K7AuC58 in P2/m
functional: r²SCAN
formation energy: 0.0 eV per atom

wurtzite LiF in P63mc
functional: GGA-PBEsol
formation energy: -2.9 eV per atom
lab value: LiF (Fm-3m): formation enthalpy -611.7 kJ/mol, or -3.17 eV/atom (298 K)

Ba2Bi2O5 in Pbam
functional: r²SCAN
formation energy: -2.1 eV per atom

dirubidium telluride in Pnma
functional: HSE06+D3
formation energy: -1.2 eV per atom

NaBC in P63/mmc
functional: r²SCAN
formation energy: -0.1 eV per atom

BiInSe2I in R3m
functional: r²SCAN+rVV10
formation energy: -0.5 eV per atom

KSb4O6Br in P6/mmm
functional: r²SCAN+rVV10
formation energy: -1.5 eV per atom

NiSnSe in Pca21
functional: r²SCAN+rVV10
formation energy: -0.4 eV per atom